Calculated properties

Task: estimate the HSE06 result for Ca4GeP4Sn (Cm) (remark: doubtful: it includes the strain energy of another functional's geometry).
Answer: energy of mixing from Ca2GeP2 and Ca2SnP2 in the Cmc21 structure 5.377 meV/atom